dissociation of adsorbed CH3CH into adsorbed CH2CH and H on Ru(10-11); r²SCAN+rVV10//rev-vdW-DF2 (remark: the same calculation in rev-vdW-DF2 missed its lab check); reaction barrier measured from the adsorbed reactant 0.32 eV
TiN(111) with a complete O monolayer at the would-be N positions and 1/3 ML of H bound to O, O atom (in CH3O3S, which has no bond to the surface; bonded to S; accepting an H bond from O; one of 3 alike) of reacted MeSO3H (split into CH3O3S (with no bond to the surface) and H (on O)), at a coverage of 1.08/nm²; r²SCAN ΔSCF on r²SCAN+rVV10 geometries (remark: not checked against measurements; an idealized termination; other products may be lower); initial-state part of the O 1s shift (relative to O bonded to S in gaseous MeSO3H, after adding the adsorbate-free surface's work function) -1.31 eV
L12 NbRu3 in #221, monocrystalline, zero surface specularity, mean over crystallographic orientations; RPBE + a Boltzmann size-effect model (remark: not checked against measurements; its bulk resistivity comes from a calculation that missed its lab check); resistivity of a 5 nm wide square wire at 295 K 24.4 μΩ-cm; resistivity of a 10 nm wide square wire at 295 K 19.1 μΩ-cm; resistivity of a 20 nm wide square wire at 295 K 16.4 μΩ-cm; resistivity of a 50 nm wide square wire at 295 K 14.9 μΩ-cm
pseudomorphic In0.5Ga0.5P/GaAs(001), mean line of the regular In atoms inside the In0.5Ga0.5P in a stack; HSE06 ΔSCF (remark: one small model of the interface; the alloy is an ordered stand-in); In 3d binding energy relative to gas-phase InCl3 (solid referenced to the GaAs valence band maximum, gas to the vacuum level) -9.44 eV
monoclinic hafnium dioxide in #14, O vacancy, O site, CN = 4 (Hf), d_avg = 2.20 Å, M = 1 μB (q = +1), 0 μB (q = 0), metastable at q = +1; HISS (remark: such values missed their lab check); Franck–Condon energy EFC in final charge state +1, from the ground-state geometry of initial charge state 0 1.07 eV; dimensionless Huang–Rhys coupling constant S for the defect relaxing in charge state +1 from its charge 0 geometry 32; effective phonon energy ħΩ in charge state +1, along the +1/0 configuration coordinate 27 meV; Franck–Condon energy EFC in final charge state 0, from the ground-state geometry of initial charge state +1 1.06 eV; dimensionless Huang–Rhys coupling constant S for the defect relaxing in charge state 0 from its charge +1 geometry 31; effective phonon energy ħΩ in charge state 0, along the +1/0 configuration coordinate 28 meV
O_i in a melt-quenched a-InGaZnO4 model, dT/dt = -270 K/ps during the quench, peroxide when q = 0, with d(O–Zn) = 1.91, 1.98 Å for one O, d(O–Ga) = 1.91 Å and d(O–Zn) = 2.16 Å for the other; HISS (remark: a learned potential made the glass; not checked against measurements, and a related check on crystals missed; one site in one model); Ec − ε(0/2-) 1.50 eV; ε(0/2-) − Ev 2.06 eV
hydroxylated rutile SnO2(110), with 4.7 terminal OH and 4.7 bridging OH per nm², after adsorbing 0.8 HCl per nm², 1.29 nm² cell; r²SCAN+rVV10 (remark: sensitive to the slab's thickness); E_VBM − E_vac for the upper half of the slab -7.47 eV; E_CBM − E_vac for the slab's top half -5.24 eV
gas-phase reaction e + SiHFBr2 → SiHFBr + Br⁺ + 2e; PBE0-D3(BJ)//ωB97X-D3(BJ) (remark: not checked against measurements); minimum energy thermochemically required for the reaction at 0 K 15.73 eV
a shorted capacitor of wurtzite Al0.67Sc0.33N (0001) between Ti-ended TiN(111) electrodes, 16 cation planes thick, ordered alloy with zigzag chains of the rarer cation, rock-salt TiN strained to fit the film, abrupt single-domain model, at the interface that the polarization points toward; r²SCAN+rVV10 (remark: not checked against measurements; the electrode is strained by up to 5.6%); number of contacts per unit area between film Sc and electrode Ti atoms 25.3 per nm²; min. contact length (film Sc to electrode Ti) 2.78 Å; mean interfacial bond length between film Sc and electrode Ti 3.68 Å; number of contacts per unit area between film Al and electrode Ti atoms 21.7 per nm²; min. contact length (film Al to electrode Ti) 2.99 Å; mean interfacial bond length between film Al and electrode Ti 3.01 Å
shorted capacitor of wurtzite Al0.67Sc0.33N (0001) on Ti-ended TiN(111) and under Al(111), 8 cation planes thick, ordered alloy with zigzag chains of the rarer cation, rock-salt TiN and fcc Al strained to fit the film, abrupt single-domain model, polarized toward the top interface, planes counted from the interface that the polarization points away from; r²SCAN+rVV10 (remark: not checked against measurements; the bottom electrode is strained by up to 5.6%); polar cation–anion off-centring along the film normal in cation layer 1 0.62 Å; polar cation–anion off-centring along the film normal in cation layer 2 0.51 Å; polar cation–anion off-centring along the film normal in cation layer 3 0.52 Å; polar cation–anion off-centring along the film normal in cation layer 4 0.52 Å; polar cation–anion off-centring along the film normal in cation layer 5 0.52 Å; polar cation–anion off-centring along the film normal in cation layer 6 0.52 Å
H-covered Si(001)-2×1 with rebonded SB steps, reaction SiCl4(g) + H* → SiCl3* + HCl(g) (exchange with a surface group; the two bonds swap partners) at a surface Si atom that is rebonded to a step, cell cross-section 4.73 nm² parallel to the surface; HSE06-D3(BJ)//r²SCAN+rVV10 (remark: not checked against measurements); E_ads of the unreacted molecule (negative = bound) -0.50 eV; overall reaction energy, from separated reactants to separated products 0.10 eV; product-complex energy relative to the separated reactants (products adsorbed, not yet desorbed) -0.18 eV; product desorption energy 0.27 eV
O/Cu(110) with 5.6 O atoms nm⁻² adsorbed on the originally clean surface, reaction O(g) → O(surface), simulation cell with a 0.72 nm² cross-section parallel to the surface; r²SCAN+rVV10 (remark: this method missed its lab check; a rebuilt layer, which a real surface needn't reach); mean ΔE_rxn from zero up to this coverage -5.03 eV
amorphous SiO2, one Kr atom, at one cell's bottleneck, in a ring of 9 Si and 9 O atoms, centred 2.18 Å from the nearest atom of the undisturbed glass, closest contact Kr to O 2.70 Å, at the transition state; r²SCAN+rVV10 (remark: a learned potential made the glass); rigid-host harmonic ω_max of the guest 200 cm^-1; 2nd highest harmonic vibrational wavenumber of the guest in the rigid glass 90 cm^-1
gas-phase reaction Pt(C2H4)(CO)3 → Pt(C2H4)(CO)2 + CO; PBE0-D3(BJ); Pt-C bond length to the leaving ligand in the reactant 1.949 Å; total Wiberg-Mayer bond index to the leaving ligand 0.71; relaxed force constant of the bond that breaks 195 N/m; net charge on the dissociating ligand in the undissociated reactant from Bader analysis -0.12 e; vertical electronic dissociation energy (unrelaxed fragments) 145 kJ/mol
otherwise clean (10-10) surface of β-Si3N4 at an adsorbed HCl coverage of 6.8 nm⁻², simulation cell with a 1.32 nm² cross-section parallel to the surface; HSE06//r²SCAN+rVV10 (remark: a rebuilt layer, which a real surface needn't reach); vacuum level offset between the modified and unmodified surfaces (modified minus unmodified), referenced to the bulk-like region of the slab -0.44 eV
aluminium nitride, interstitial Fe atom, q = +2, n_def = 1 × 10²⁰ cm⁻³, no scattering by free carriers; HSE06 (partly with r²SCAN force constants) + T-matrix and Boltzmann transport (remark: the same calculation in r2SCAN missed its lab check on dopants that give free carriers; the defect's scattering is probably a little low); κL (⊥ c, 300 K) 174 W m⁻¹ K⁻¹; c-axis lattice thermal conductivity κL at 300 K 161 W m⁻¹ K⁻¹
electron-impact dissociative attachment of MnO2 gas forming MnO and O⁻; ωB97M-V//ωB97X-D3(BJ) (remark: not checked against measurements; unsure, as CCSD(T) disagrees); minimum energy thermochemically required for the reaction at 0 K 2.40 eV
cleavage of the Si–Ge bond by HF in water for the SiH(GeH3)F-GeH3 cluster model of SiGe, 3 additional explicit water molecules, 1 M etchant, associative mechanism; ωB97M-V/SMD//B3LYP-D4 (remark: this method missed its lab check); electronic energy ΔE of the product complex referenced to the free reactants -116.9 kJ/mol
an isolated pair of neutral Se and Sb atoms, lowest electronic state found, the interaction energy over the bare nuclei's repulsion; scalar-relativistic r²SCAN (remark: not checked against measurements); φ(r = 0.7 Å) 0.0240; φ(r = 0.8 Å) 0.0167; φ(r = 0.9 Å) 0.0115; φ(r = 1 Å) 0.00800; φ(r = 1.1 Å) 0.00566; φ(r = 1.2 Å) 0.00405
protonolysis channel of the gas-phase WCl5 + HN(CH3)2 reaction leading to W(N(CH3)2)Cl4 + HCl; transition-state theory with Eckart tunneling on ωB97M-V//ωB97X-D3(BJ) (remark: this method missed its lab check on rates; strong spin-orbit coupling is left out); log10 per-collision reaction probability (HPL, 100 °C) -7.6; log10 per-collision reaction probability (HPL, 200 °C) -7.1; log10 per-collision reaction probability (HPL, 300 °C) -6.7; log10 per-collision reaction probability (HPL, 400 °C) -6.4
Cl substituting for Ni at the (101) twin boundary in MnP-type NiSi, one solute atom per 1.01 nm²; r2SCAN (remark: not checked against measurements; the fracture surfaces are metastable); Rice-Wang strengthening energy per solute atom (positive = strengthening, negative = embrittling), solute in its most stable site on either fracture surface -3.84 eV; segregation-induced change in ideal work of fracture per unit area, solute at its most stable site on either fracture surface -0.61 J/m²; E(solute at its most stable site on either fracture surface) − E(solute substituted in bulk NiSi) -6.74 eV
the reaction cyclo[CH(SiCl)CHCHCHCH]* → (Cp)* + SiCl* on Si-terminated MnP-type RhSi(011) (axes b < a < c); harmonic transition-state theory on RPBE//rev-vdW-DF2; base-10 logarithm of the forward reaction rate constant in s⁻¹ at 200 °C 8.0; base-10 logarithm of the forward reaction rate constant in s⁻¹ at 300 °C 8.9; base-10 logarithm of the forward reaction rate constant in s⁻¹ at 400 °C 9.6; log10 of the site-normalized backward rate constant in s⁻¹ at unit coverages, 300 °C 6.8
the aqueous equilibrium [SiF2(OH)3]⁻ ⇌ [SiO2F2]²⁻ + H2O + H⁺; LC-ωPBE-D3(BJ)/SMD//B3LYP-D4 with no outer waters and a literature proton hydration energy (remark: the same calculation in ωB97M-V/SMD missed its lab check; the method's mean absolute error on like measurements is 4.1 log units); acid dissociation constant (pKa) at 25 °C 26.0
rutile TiO2/HfO2 (110) superlattice, 2/1 cation-plane stacking, stress-free, P-1 symmetry, parent rutile axes (a ≤ b); LDA (remark: the same calculation in PBEsol on the r2SCAN+rVV10 structure missed its lab check; the rutile cell can't hold a distortion that may lower it); aa component of the electronic dielectric tensor 5.91; bb component of the electronic dielectric tensor 5.87; ε∞ along c 7.02